First-principles data

At the B2GP-PLYP-D3(BJ)//ωB97X-D3(BJ) level, the formation of the GeCl(NH<sub>2</sub>)<sub>2</sub>⁺/Cl⁻ ion pair in electron collisions with free GeCl<sub>2</sub>(NH<sub>2</sub>)<sub>2</sub> molecules (remark: not checked against measurements) shows a 0 K thermochemical threshold energy of 7.37 eV.

At the HSE06 hybrid DFT level, Co substitutional at the Mo site of freestanding single-layer 2H-MoTe<sub>2</sub> (remark: such sites, shapes and spins missed their lab check) shows a minimum Co–Te distance for defect charge +2 of 2.57 angstrom, a Co Bader charge, charge state +2 of 0.21 e, a minimum Co–Te distance for defect charge +1 of 2.59 angstrom, a Co Bader charge, charge state +1 of 0.27 e, a minimum Co–Te distance for defect charge -1 of 2.58 angstrom and a Co Bader charge, charge state -1 of 0.28 e.

According to RPBE + dilute-defect thermodynamics with r2SCAN vibrations, Si on the Zr site in Zr<sub>2</sub>Si [I4/mcm] (remark: not checked against measurements) has a base-10 logarithm of the equilibrium number of defects per lattice site at 400 °C in the stoichiometric compound of -16.6, a log10 c<sub>eq</sub> (per lattice site) at 400 °C, Si-rich by 0.2 at.% of -2.7 and a log10 c<sub>eq</sub> (per lattice site) at 400 °C, Zr-rich by 0.2 at.% of -35.3.

According to RPBE ΔSCF on r2SCAN+rVV10 geometries, a surface O atom (bonded to 3 Ir; level with the surface's top heavy atom; one of 4 alike) of p(2×2)-O/Ir(111) (0.25 ML, fcc hollow) has an O 1s binding energy (referenced to the Fermi level, calibrated to one measured line) of 530.38 eV.

According to optB86b-vdW on r2SCAN geometries, Ru solute in TiSi<sub>2</sub> [Fddd] (chemical-potential range limited by precipitation of the pure elements or by vacancies forming spontaneously, without other compounds as competing phases) (remark: the same calculation in r2SCAN missed its lab check; this route is in doubt) has an activation energy for Ti-vacancy-mediated diffusion at equilibrium under Ti-rich conditions, referenced to the most stable site of 7.70 eV and an equilibrium activation energy Q for diffusion via Ti vacancies in the Si-rich limit, measured from its lowest-energy site of 6.05 eV.

According to r2SCAN meta-GGA, vacancy-assisted diffusion of substitutional Ca on Zn sites in wurtzite ZnO (path: the lowest for long-range travel within one plane, charge -2) (remark: a rival form or path lies close; not checked against measurements) has a pressure derivative of the migration barrier, dE_m/dP of 1.3 Å³, a dE_m/dε for in-plane biaxial strain, (001) plane (ε > 0 in tension) of 113 meV/%, a lowest (signed) strain coefficient of the migration energy among orientations, under uniaxial tension along [100] of 24 meV/% and an upper limit over orientations of the slope of hopping barrier versus tensile strain, uniaxial loading along [100] of 40 meV/%.

At the r2SCAN meta-GGA level, a Zn atom (neighbours O at 1.89, 1.92, 1.95 and 2.09 Å; nearest metal Ga at 2.91 Å; 2.39 Å from the defect) at interstitial H (charge +1; as a hydroxyl; nearest metals Zn at 2.4 Å, Zn at 2.6 Å, In at 2.7 Å, In at 2.7 Å and In at 2.8 Å) in amorphous In-Ga-Zn-O (In:Ga:Zn = 2:2:1) (remark: such values missed their lab check; a learned potential made the glass) shows a ⁶⁷Zn quadrupole coupling C_Q (eQV_zz/h) of 25.9 MHz and an EFG asymmetry parameter η of 0.30.

At the r2SCAN+rVV10 level, a bilayer of GaSe-type Ga2SSe (Se-Ga-Ga-S from the bottom) on H-MoTe2 in AbA BaaB stacking (bottom-up stacking notation, uppercase anions, strained into a commensurate 1×1 cell) (remark: not checked against measurements) shows a spacing of the atomic planes bounding the van der Waals gap of 3.450 angstrom, a change in electrostatic potential from the bottom vacuum to the top vacuum of -166.5 mV, a rigid-layer shear mode frequency of 14.4 cm⁻¹, an interlayer breathing mode of rigid layers of 25.9 cm⁻¹ and an electron transfer between the layers (positive when the upper layer gains electrons) of -0.90 ×10¹² cm⁻².

At the rev-vdW-DF2 level, CH<sub>2</sub>CH* dissociation to C<sub>2</sub>H<sub>2</sub>* + H* on the RhAl(110) surface exposing both Al and Rh shows a d<sub>TS</sub>(C-H), breaking bond of 1.61 angstrom, a TS imaginary mode frequency with a frozen slab (absolute value) of 741 cm⁻¹, a net charge on the adsorbate at the saddle point (Bader partitioning) of -0.92 e and a change in forward activation energy on including zero-point energy of -0.13 eV.

At the B2GP-PLYP-D3(BJ)//ωB97X-D3(BJ) level, the gas-phase dissociative ionization e⁻ + MgCp(SH) → Mg(SH)⁺ + Cp + 2 e⁻ (remark: not checked against measurements) shows a 0 K thermochemical threshold energy of 10.86 eV.

At the r2SCAN+rVV10 level, a 2-atom Sb cluster on Ta(110) (lowest form found, unreacted with the surface) (remark: this method missed its lab check) shows an energy per atom to break the cluster up completely into isolated adatoms on the surface of -0.02 eV, a single-atom removal energy, referenced to an isolated adatom on the surface of -0.04 eV and an energy released per atom on forming the adsorbed cluster from free gas-phase atoms (positive if exothermic) of 4.71 eV.

According to DD-RSH-CAM, Ga-site Fe in monoclinic Ga<sub>2</sub>O<sub>3</sub> (4i site, CN = 6 (O), mean d = 2.00 Å) has a d<sub>NN</sub>(Fe–O) at q = -1 of 2.02 angstrom and an off-centre displacement of the Fe atom at charge -1 of 0.01 angstrom.